- monoclinic Ge₃N₂P₂ [Pm, No. 6]: AM05 (remark: doubtful: it includes the strain energy of another functional's geometry) formation energy from the elements 0.2 eV atom⁻¹
- Al [Fm-3m]: DFT (PBE) bulk elastic modulus 80 GPa; vs observed: bulk modulus = 76 GPa (fcc, 298 K, from elastic constants)
- tetragonal Ge₃HfTi₂O₉ [P4mm, No. 99]: DFT (PBE) (remark: doubtful) electron band mass 0.66 mₑ
- rhombohedral Cd₄ZnS₂Te₃ [R3m, No. 160]: Stillinger-Weber (force field) elastic stiffness constant C44 23.23 GPa, ν (Hill average) 0.286, vL (polycrystal) 3.852 km s⁻¹, S-wave velocity of the polycrystalline material 2.107 km s⁻¹, θD^el 227.8 K
- orthorhombic In₂GaSb₃ [Cmc2₁, No. 36]: DFT-LDA (remark: doubtful: it includes the strain energy of another functional's geometry) formation energy from the elements -0.1 eV atom⁻¹
- PbO, two-dimensional structure, +1% biaxial strain in its plane: HSE06 hybrid DFT computed min. direct gap 3.323 eV
- HfPtSe4 [C2/m], +2% biaxial strain in the (100) plane, other dimensions held: rev-vdW-DF2 E(ε) − E(0) 6.513 meV per atom, direction-averaged in-plane stress σip (positive for tension) 2.228 GPa
- NaCl-type RbBr: WC computed bandgap 4.3 eV; vs observed: band gap = 7.7 eV (single crystal)
- hexagonal Cs₃AuSe [P6₃/mmc, No. 194]: HSE06@PBE computed bandgap 2.6 eV
- orthorhombic Ga₄P₃Sb [Amm2, No. 38], on the lattice of In4P3Sb: DFT (PBEsol) computed bandgap 0.0 eV
- B3 ZrC: HSE06 hybrid DFT computed bandgap 0.8 eV
- trigonal LaLuAl₂O₆ [P3̄m1, No. 164]: DFT (PBE) electron band mass 0.39 mₑ